First-principles data

Calculations on the (100) CaFeCoAs2 surface [I-4m2, no. 119] (7.8 Å thin film) with DFT (PBE) (remark: doubtful) yield a mean distance to the nearest neighbour of 2.424 Å, a distance between the film's outermost nuclei of 7.543 Å and a shortest distance between two atoms of 2.250 Å.
With DFT (PBEsol), we obtain for Ga7AlSbP2As5 [Pm, no. 6] a volume of 22.7 Å³/atom.
Calculations on Ti2ZrCN2 [I4/mmm, no. 139] with DFT (r2SCAN) yield a density of states within about 0.4 eV of the Fermi level of 0.364 states/eV per atom.
With PBE+D3, we obtain for Mg2ZnCd3O6 [Cm, no. 8] a formation energy of -1.77 eV/atom.